DFT results

We ran r2SCAN molecular dynamics on the recoil ejection of H2O from the surface of reconstructed a-SiO2 surface with OH, further modified with 4.1 HF per nm² (0 K, 1.45 nm² cell, one trajectory, 1.048 eV kick of H2O as one unit along the outward surface normal, not covalently bound, H outermost) (remark: may be off, as the trajectory didn't conserve energy well; a learned potential made the glass) and found that its kinetic energy of the H2O along the normal (at 143.8 fs) is 0.30 eV.